Computed values

Y2SbSe (Pmmn), (010) face
functional: r2SCAN
surface energy: 0.5 J/m2

pseudowollastonite-type BaGeO3 (C2/c)
functional: r2SCAN
volume: 18 Å³/atom

HgIn2S4 thiospinel, (100) face
functional: r²SCAN+rVV10
remark: may be polar
surface energy: 0.7 J/m2

P2H (C2/m)
functional: r²SCAN+rVV10
density: 2.07 g/cm³
energy above competing phases: 12 meV/atom
cohesive energy: 3.14 eV/atom
lab value: P2H (phase not stated): density = 1.83 g/cm³ (292 K)

Y2PtGe (Amm2)
functional: r2SCAN
net magnetic moment: 0.0 μB/atom

BaTe3 (P-421m), wavelength: 980, thickness: 1500, diameter: 20, bias: 2, gap: HSE06, bands: hse06, hole mobility: 40
functional: HSE06, with r²SCAN's spin-orbit correction
remark: with an input set by hand
calculated band gap in the photodiode: 1.38 eV

MnGeO4 (I41md), (100) face
functional: r²SCAN+U
ionization energy: 7.5 eV

Ga5N3S3 (Pmm2)
functional: HSE06
calculated least direct gap: 0.44 eV

K2PdBi2 (Cmcm), (110) face
functional: r²SCAN+rVV10
surface energy: 0.3 J/m2

GaAlAsP (R3m)
functional: r2SCAN
lattice thermal conductivity along a at 300 K by the Boltzmann equation in r2SCAN: 51.76 W/(m K)
lattice thermal conductivity along b at 300 K by the Boltzmann equation in r2SCAN: 51.76 W/(m K)
lattice thermal conductivity along c at 300 K by the Boltzmann equation in r2SCAN: 45.46 W/(m K)
free path beyond which half of the heat is carried at 300 K by the Boltzmann equation in r2SCAN: 283.8 nm
mean lattice thermal conductivity with one isotope of each element at 300 K by the Boltzmann equation in r2SCAN: 51.03 W/(m K)
share of the heat-carrying phonons' scattering that is by four-phonon collisions at 300 K by the Boltzmann equation in r2SCAN: 8.0 %

Al4SbP3 (P-43m)
functional: HSE06
calculated band gap: 1.2 eV

LiScO2 (I41/amd)
functional: Boltzmann equation in r²SCAN
share of the lattice thermal conductivity that is tunnelling between modes at 300 K by the Boltzmann equation in r2SCAN: 12.00 %
ratio of the best direction's lattice thermal conductivity to the worst's at 300 K by the Boltzmann equation in r2SCAN: 1.11
lattice thermal conductivity in its worst direction at 300 K by the Boltzmann equation in r2SCAN: 5.25 W/(m K)
mean width of the phonons, as a share of their frequency, at 300 K by the Boltzmann equation in r2SCAN: 6.40 %
mean lattice thermal conductivity at 300 K by the Boltzmann equation in r2SCAN: 5.62 W/(m K)
mean lattice thermal conductivity in r2SCAN at 300 K in grains of 20 nm: 2.9 W/(m K)